formula, system, functional, remark, result
β-Si3N4(10-10) covered with NH2 (4.5 nm⁻²) and NH (4.5 nm⁻²), "band of the bend of NH bonded to two Si (mixed with the antisymmetric Si-N stretch of NH bonded to two Si; 5 modes per cell) at the reacting site after the step N-H* + HfCl4 → N-HfCl3* + HCl, 1.3 nm² supercell", r2SCAN+rVV10, such values missed their lab check in r2SCAN+rVV10; the product may have lower forms, ω_harm (intensity-weighted mean) 1166 cm⁻¹; harmonic wavenumber ν̃ of the deuterated analogue (D instead of H) 988 cm⁻¹
amorphous InGaZnO4 with 6.9 OH per nm², "band of the bend of OH bonded to Ga (the higher in wavenumber of 2 such; one mode per cell) at the reacting site before the step O-H* + WF6 → O-WF5* + HF, 1.2 nm² cell", PBEsol, "such values missed their lab check in r2SCAN+rVV10; one small patch, and a learned potential made the glass", harmonic normal-mode frequency 1018 cm⁻¹
α-cristobalite SiO2(101) surface with 4.9 single silanol groups per nm², "band of the twist of CH2 bonded to two C (the higher in wavenumber of 2 such; one mode per cell) at the reacting site after the step O-H* + Ir(MeCp)(chd) → O-Ir(chd)* + MeCpH (chd = 1,3-cyclohexadiene), 1.6 nm² supercell", rev-vdW-DF2, such values missed their lab check in r2SCAN+rVV10; the product may have lower forms, harmonic normal-mode frequency 1218 cm⁻¹
Mo(110) with no preadsorbed species, "band of the C-C stretch of CH bonded to two C and Ru (the lower in wavenumber of 2 such; one mode per cell) at the reacting site after the step RuCp2 → Ru(C5H5)* + C5H5*, 1.1 nm² supercell", rev-vdW-DF2, such values missed their lab check in r2SCAN+rVV10; the product may have lower forms, harmonic normal-mode frequency 1105 cm⁻¹